Computed values

[mBJ] RbLi2CuS2 (I4/mmm): hole mass (harmonic mean over directions) = 1.496 m_e
[AM05] orthorhombic Be1 Te2 Zn1 (Pmn2₁, orthorhombic), +1.2% uniaxial strain along [001]: calculated smallest direct gap = 1.928 eV